DFT results

[optPBE-vdW] AcRuCoO6 [P-31c]: density of states within about 0.4 eV of the Fermi level = 0.501 states/eV per atom, spin polarisation near the Fermi level = 33.76 %, largest spin moment on one atom = 1.318 μB
[r2SCAN+rVV10+SOC] monoclinic C6H18F2N2Pd [C2/m] (remark: doubtful): electron effective mass = 1.98 m_e